Within r2SCAN, Zr₄Pd₂In₅ (P2/m) is found to have an average Zr Bader charge of 1.31 e, an average Pd Bader charge of -1.30 e and an average In Bader charge of -0.52 e.
Within r2SCAN, Y₅RuIr₂ (Pbam) is found to have an average Y Bader charge of 1.50 e, an average Ru Bader charge of -2.57 e and an average Ir Bader charge of -2.47 e.
Sr5Ca3Mn7FeO24 (Cm) was studied in r2SCAN+U, where its magnetic moment equals 0.18 μB per atom.
Co2GaGe2 (P-3m1) was studied in r2SCAN, where its elastic tensor component C11 equals 219 GPa, its elastic tensor component C12 equals 95.8 GPa, its elastic tensor component C13 equals 111 GPa, its elastic tensor component C33 equals 347 GPa, its elastic tensor component C44 equals 59.0 GPa and its elastic tensor component C14 equals 10.7 GPa.